4H-SiC, titanium-nitrogen pair (Ti(Si)–N(i)), 4H polytype, charge 0, spin 1/2, on the quasi-cubic site of Si, about Cs symmetry, nucleus: C with 4 Si at 1.85 to 1.90 Å, 3.93 Å from the atom with the most spin, mean of 2 alike by HSE06 => isotropic HFCC for ¹³C 12.7 MHz, ¹³C anisotropic hyperfine parameter b (A∥ = a + 2b) 2.67 MHz, spin density integrated over the atom's Voronoi cell 0.024 electrons, s-orbital spin population in the atom's PAW sphere 0.002 electrons, p-orbital spin population in the atom's PAW sphere 0.013 electrons